{"compound": "zinc-blende gallium(III) arsenide", "space_group": "F-43m, #216", "system": "point defect V_As, charge +1, atom: As with 4 Ga at 2.40 to 2.49 Å, 4.0 Å from the defect", "method": "DFT-r2SCAN", "remark": "the vacancy's electrons may be shared out unevenly", "ground-state Bader charge of As [e]": -0.65, "shift in the QTAIM atomic charge of As from its value in the defect-free crystal [e]": 0.02}